Simulation summary

rhombohedral CuTiW2 (R3m, No. 160) by PET-OMat-S (machine-learned potential) -> formation energy from the elements 0.32 eV per atom
monoclinic AlGa6InN8 (Pm, No. 6) by LDA -> theoretical minimum direct band gap 1.494 eV
Mo2SeTe3, sheet, uniaxially strained by +1% along a shortest lattice vector by HSE06 (remark: doubtful) -> VBM depth below vacuum 5.49 eV
monoclinic CN4Si2 (P21/m, No. 11) by GFN1-xTB (tight binding) (remark: without LO-TO splitting) -> top zone-centre optical mode 1099 1/cm
trigonal InN2Sc (P3m1, No. 156) by PBEsol -> modulus of rigidity (Hill average) 47.05 GPa, Young's modulus E in the Hill approximation 126.9 GPa, elastic modulus C11 224.9 GPa, elastic modulus C12 124.2 GPa, elastic modulus C13 106.6 GPa
Ga3Al3As5Sb (Cm) by HSE06@PBE -> theoretical minimum direct band gap 1.267 eV
hexagonal BiCu2Sn (P-6m2, No. 187) by PET-OMat-S (machine-learned potential) -> volume 20.6 Å3/atom
trigonal CdTe2Zn (P3m1, No. 156), -1% biaxial strain parallel to (0001) by PET-MAD-S 1.6 (machine-learned potential) -> volume 31.3 Å3/atom
NiSi2 (Fm-3m), +1.2% uniaxial strain along [001] by PBE -> mean density of states in a window of roughly ±0.2 eV centred on E_F 0.303 states/eV per atom, avg. Fermi velocity v_F 6.888 10⁵ m/s, ΔE vs. the undeformed cell 0.408 meV/atom, axial stress under uniaxial loading (tensile positive) 0.879 GPa
Li2TaNbO6 (R3), -3% uniaxial strain along [0001], other dimensions held by PBEsol -> avg. NN distance r_NN 1.924 angstrom, minimum first-shell coordination distance d_min of Li 2.004 angstrom, longest Li–X distance (X = first-shell neighbor) 2.255 angstrom
tetragonal Ag2O4PdSn (I-4m2, No. 119) by SevenNet-l3i5 (machine-learned potential) -> volume 13.5 Å3/atom
hexagonal Co3LuP2 (P6/mmm, No. 191) by r2SCAN (remark: doubtful: it includes the strain energy of another functional's geometry) -> formation energy from the elements -0.74 eV per atom